Task: estimate the r2SCAN+SOC result for a V_{Cu}^0 center (site 5 of 5) in InCu10La [Pmmm, No. 47] (24-atom simulation cell).
Answer: mean density of states in a window of roughly ±0.4 eV centred on E_F 0.397 states/eV per atom

Task: estimate the rev-vdW-DF2 result for NiRuSc2 [Fm-3m, No. 225] (remark: doubtful: it includes the strain energy of another functional's geometry).
Answer: E_form -0.6 eV/atom

Task: estimate the r2SCAN+rVV10 result for AgRh2Se4 [I4_1/amd, No. 141].
Answer: mean density of states in a window of roughly ±0.4 eV centred on E_F 0.497 states/eV per atom

Task: estimate the r²SCAN result for an ordered Hf0.5Ti0.5N(001) slab [I4_1/amd, No. 141] (thickness t = 4.4 Å).
Answer: E_vac − E_F 2.6 eV